Q: What does r2SCAN give for Mo_Al substitution at the Σ3 (111)[1-10] STGB in CsCl-type NiAl (number of solute atoms per unit GB area = 3.52 nm⁻²)?
A: The shortest Mo-Ni distance is 2.58 Å, the shortest Mo-Al distance is 2.92 Å, the Bader charge of the Mo solute is 0.57 e and the expansion normal to the boundary, relative to the clean one is 0.06 Å.